Calculated properties

LiAgF4 (space group Cmc21) by hybrid DFT (HSE06) -> computed band gap 3.39 eV
TiReB₃ (space group Cmcm, No. 63) by DFT-PBEsol -> magnetic moment 0.00 μB per atom
SnGeI₄ (space group P2/m, No. 10), neutral Sn vacancy defect, Sn-rich by DFT (r2SCAN) -> formation energy 1.54 eV
TiTaW₂ (space group Fm-3m, No. 225) by DFT (r2SCAN) -> density 15.04 g/cm³, energy above competing phases 76 meV/atom, cohesive energy 7.16 eV/atom, states at Fermi level 0.84 per eV per atom
RbKAgSeCl (space group P4/nmm, No. 129) by r²SCAN+rVV10 -> computed least direct gap 1.03 eV
Ca₃MgSnTe₅ (space group P6₃mc, No. 186) by r²SCAN+rVV10 -> magnetic moment 0.00 μB per atom
LaLu(BO₃)₂ (space group R-3, No. 148) by r²SCAN+U ΔSCF, scaled to measurement -> estimated energy of Ce³⁺'s lowest 4f-5d absorption 3.78 eV
PbSi₂O₅ (space group Pnma, No. 62) by DFT (r2SCAN) -> density 4.52 g/cm³, energy above competing phases 58 meV/atom, cohesive energy 5.85 eV/atom